Calculated properties

r2SCAN on r2SCAN+rVV10 geometries predicts that a surface Mo atom (bonded to 10 Mo, and to 2 C of the adsorbate; 0.2 Å above the adsorbate-free surface's top heavy atom; one of 2 alike) beside intact adsorbed Cr(CO)6 on bare (110)-oriented molybdenum surface (θ = 0.89 nm⁻²) has a Bader charge on Mo in the ground state of 0.44 e and a net Bader charge of the core-ionized molybdenum atom, core-hole charge included of -0.01 e.